formula; system; functional; remark; d_min(Si–O) [angstrom]; longest Si-O bond distance [angstrom]
amorphous SiO2 bearing 4.1 OH groups per square nanometer; "surface Si atom (bonded to 4 O; 1.7 Å below the surface's top heavy atom; one of 7 alike)"; r2SCAN+rVV10; "one small patch, and a learned potential made the glass; the surface is metastable, as it has a lower form"; 1.61; 1.65